First-principles data

DFT-PBEsol gives the point defect Hf_Ta (next to 6 N) in Nb4Ta2CN5 (Pmm2) (1/8 substitution) a substitution energy of -0.23 eV. HISS gives a film with its surfaces parallel to the (110) planes of In2AuPd (t ≈ 12 Å, outermost In atoms replaced with Cu) (remark: doubtful) a density of states within about 0.2 eV of the Fermi level of 0.240 states/eV per atom. DFT-PBEsol gives a neutral Co-on-Hf antisite in HfCo4Al3 (P4/mmm) (32-atom cell) a mean outward shift of the defect site's first shell of neighbours of -0.069 Å and a largest shift of a host atom of 0.071 Å. DFT-r2SCAN predicts that Ga3CoY4 (Pmm2) has a lattice constant a of 4.137 Å, a lattice constant b of 4.162 Å and a lattice constant c of 10.60 Å.